Compound & Symmetry & Case & Method & Remark & Result & experiment \\
\hline
NbYSe$_{4}$ & I4$_{1}$/a, #88 & - & r2SCAN & without LO-TO splitting & ω$_{max}$(Γ) 298 1/cm & - \\
Ga3AlAs4 & Amm2 & - & HSE06 & - & theoretical smallest direct gap 1.577 eV & Ga0.75Al0.25As (alloy, F-43m): band gap 1.81 eV (film, 300 K, direct, reflectivity) \\
ZrGe2O6 & P-31m & - & PBEsol & - & shear modulus (VRH average) 117.9 GPa; isotropic Young's modulus in the Voigt–Reuss–Hill (VRH) scheme 301.1 GPa; elastic stiffness constant C$_{11}$ 398.4 GPa; elastic stiffness constant C$_{12}$ 163.8 GPa; elastic stiffness constant C$_{13}$ 152.0 GPa & - \\
Al$_{3}$CuNi$_{2}$ & P$\bar{3}$m1, #164 & - & PBEsol & without LO-TO splitting & ω$_{max}$(Γ) 339 1/cm & - \\
ordered AlP$_{0.2}$Sb$_{0.8}$ & I$\bar{4}$, #82 & - & r2SCAN & - & lowest zone-center optical phonon frequency (negative if imaginary) 88.72 1/cm; directionally averaged lattice thermal conductivity κ$_{L}$ at 300 K 33.94 W/(m·K); 300 K lattice thermal conductivity (LTC) transverse to the c axis 33.92 W/(m·K); lattice thermal conductivity κ$_{L}$ along c at 300 K 33.98 W/(m·K); average lattice thermal conductivity of the isotopically pure crystal at 300 K 34.71 W/(m·K) & - \\
InMgTlI$_{2}$Br$_{4}$ & C2, #5 & - & r2SCAN & - & cell volume per atom 36.3 Å^3/atom & - \\
RhKO$_{2}$ & P$\bar{3}$m1, #164 & - & PBEsol & - & effective mass of electrons 1.03 m₀ & - \\
VZn3 & P63/mmc & - & PBEsol & doubtful & degree of spin polarisation around E$_{F}$ 25.14 % & - \\
IrSF & P3m1 & at 2 GPa & optPBE-vdW & without LO-TO splitting & ω$_{max}$(Γ) 457 1/cm & - \\
AgLuSSe & R$\bar{3}$m, #166 & +3% (11$\bar{2}$0) biaxial strain, out-of-plane dimension fixed & HISS & - & theoretical bandgap energy 2.52 eV & - \\
rutile VO2 & P42/mnm & - & PBEsol+DMFT & - & largest persistent d-electron local moment in the paramagnet 0.652 μ_B; max. d-shell μ$_{inst}$ 1.574 μ_B; m*/m$_{band}$ 2.024 & - \\
CuPt$_{2}$Rh & Pmmm, #47 & same cell size and shape as CoPt$_{2}$Cu & r2SCAN & - & lowest zone-center optical phonon frequency (negative if imaginary) 103.5 1/cm & - \\